Calculated properties

Ta4N5 in I4/m, Nb in solid solution, chemical-potential range limited by precipitation of the pure elements or by vacancies forming spontaneously, without other compounds as competing phases / optB86b-vdW on r2SCAN geometries (remark: not checked against measurements) / equilibrium activation energy of diffusion as an interstitial, from its most stable site (Ta-rich) 5.55 eV / equilibrium activation energy of diffusion as an interstitial, from its most stable site (N-rich) 8.10 eV